First-principles data

Task: estimate the PET-OMat-S (machine-learned potential) result for tetragonal Zr2TiAu (P4/mmm).
Answer: V/N 20 Å³ per atom

Task: estimate the mBEEF result for tetragonal Rh5Zn (P4/mmm).
Answer: enthalpy of formation -0.1 eV atom⁻¹

Task: estimate the LDA result for monoclinic CoAsO4 (C2/m).
Answer: V/N 10 Å³ per atom

Q: What does PET-MAD-S 1.6 (machine-learned potential) give for tetragonal HfRu2B2 (I4/mmm) (at 8 GPa) (remark: without LO-TO splitting)?
A: The highest-frequency Γ mode without LO–TO splitting is 534 cm-1.

Task: estimate the PET-OMAD-S (machine-learned potential) result for trigonal ZrSiC2 (P3m1) (biaxial ε_∥ = +1.2%, (0001) plane).
Answer: ΔE vs. the undeformed cell 2.649 meV per atom and mean in-plane normal stress in the tension-positive convention 2.590 GPa

Q: What does LDA give for trigonal In6P2AsSb3 (P3m1)?
A: The shear modulus (VRH average) is 25.37 GPa, the aggregate Young's modulus Y (VRH) is 65.80 GPa, the elastic stiffness constant C11 is 90.08 GPa, the elastic stiffness constant C12 is 38.87 GPa, the elastic stiffness constant C13 is 30.11 GPa and the elastic stiffness constant C33 is 108.2 GPa.

Q: What does AM05 give for cubic Nb2MoIr (Fm-3m)?
A: The electronic density of states near the Fermi level (within about 0.2 eV) is 0.843 states/eV per atom and the Fermi velocity averaged over the Fermi surface is 4.064 10⁵ m/s.

Q: What does r²SCAN give for HfSnO4 (Cmmm) (-4.5% biaxial strain in the (001) plane, other dimensions held)?
A: The ΔE vs. the undeformed cell is 84.26 meV per atom and the mean in-plane normal stress in the tension-positive convention is -26.59 GPa.